{"formula": "W2Fe5AlB2", "sg": "P4/mbm", "xc": "r2SCAN", "number of electrons in occupied 2p states per B atom": 2.7, "B 2p-band center vs. E_F (occupied states) [eV]": -4.82}
{"formula": "C18H15N5O", "sg": "P-1", "xc": "r²SCAN+rVV10", "valence-band separation E_v1 − E_v2 [eV]": 0.09}